[rev-vdW-DF2] COH* on Hf/N-terminated HfN(100) (remark: the program warned about an electronic state): nearest-neighbour C_ads–N_surf distance = 1.43 Å, nearest-neighbour C_ads–Hf_surf distance = 2.31 Å, nearest-neighbour O_ads–Hf_surf distance = 2.44 Å, adsorbate C–O bond length = 1.55 Å, adsorbate O–H bond length = 0.97 Å
[RPBE] CO adsorbed on TiN(111), with a full layer of NH in the places of the next N, coverage 1.08 per nm², intact (remark: an idealized termination; a bond of the surface opens): shortest interfacial C-N bond, adsorbate C to substrate N = 1.22 Å
[vdW-DF2] adsorbed CO on the distorted bare c-TaN(100) surface, non-dissociative adsorption, θ = 0.65 nm⁻² (remark: the thin slab distorts; the surface is metastable, as it has a lower form; at best metastable, as a reacted form is lower in r2SCAN+rVV10; a bond of the surface opens): shortest interfacial C-N bond, adsorbate C to substrate N = 1.19 Å